| compound | space group | theory | result |
|---|---|---|---|
| Ba$_{3}$Mg$_{2}$Cu$_{2}$Sb$_{4}$ | P$\bar{3}$m1, #164 | r2SCAN | lattice constant a 4.680 Å; lattice constant c 17.76 Å |
| KNaCd2BiSb | Cm | r2SCAN | lattice constant a 8.483 Å; lattice constant b 4.904 Å; lattice constant c 8.880 Å; density 5.553 g/cm³; mean distance to the nearest neighbour 3.073 Å; mean distance from Cd to its 7 nearest neighbours 3.091 Å |